Simulation summary

| Formula | Functional | Result |
|---|---|---|
| 3-fold coordinated vacancy in 4-nm-thick HfO2 on 4.5-nm-thick SiO2 | VASP (PBEsol, Makov-Payne) | binding energy 0.000 eV; memory window ΔVth 3.57 V; log10 retention time (s) 13.9; log₁₀(t_erase/s) 0.454 |
| H2O bound to the (001) face of LiCl strained by −1% | VASP (PBE-D3) | binding energy 0.469 eV |
| N2 bound to the (001) face of NaF strained by −2% | VASP (PBE-D3) | binding energy 0.0784 eV |